Simulation summary

Q: What does r2SCAN meta-GGA give for a (10-13) slab of TiP-type zirconium monophosphide?
A: The surface energy per unit area is 1.66 J m-2.

Q: What does r²SCAN+rVV10 give for triclinic Li12Cu10Te11 (P1, No. 1)?
A: The shear modulus G is 32 GPa and the tensile modulus is 81 GPa.

Task: estimate the r²SCAN+rVV10 result for tetragonal Cs2MgI4 (I4/mmm, No. 139).
Answer: crystallographic density Dx 4.21 g/cc, signed distance to the hull of all other phases (positive above) 26 meV per atom and cohesive energy Ec 2.86 eV/atom

Task: estimate the r²SCAN+rVV10 result for Na3TaTe4 (Pmn21).
Answer: net spin moment 0.00 μB/atom

Task: estimate the HSE06 hybrid DFT result for orthorhombic zinc tin phosphide (Pna21, No. 33).
Answer: calculated band gap Eg 1.68 eV
In experiments on ZnSnP2 (I-42d), the band gap is 1.45 eV (298 K).

Task: estimate the r2SCAN meta-GGA result for a (01-12) slab of trigonal Fe2Co (P-3m1, No. 164).
Answer: vacuum work function 4.32 eV

Q: What does G0W0@r²SCAN (with r²SCAN's spin-orbit coupling added) give for orthorhombic mercury(II) amidochloride (Pmma, No. 51)?
A: The calculated direct bandgap Eg,dir (G0W0 with SOC) is 4.89 eV and the calculated difference between the direct and fundamental band gaps (G0W0+SOC) is 0.15 eV.

Q: What does HSE06+D3 give for MgAl2Se4 (R-3m)?
A: The calculated smallest valence-to-conduction band separation at the same k-point is 2.21 eV and the crystallographic density Dx is 4.09 g/cc.